With PBEsol, we obtain for Pb2 S4 Se1 Zn3 in Imm2 a ΔHf of -0.5 eV/atom.

Calculations on Ge1 Te2 in P4_2/mnm with LAK yield a density of states N(E) averaged over approximately EF ± 0.2 eV of 0.763 states/eV per atom.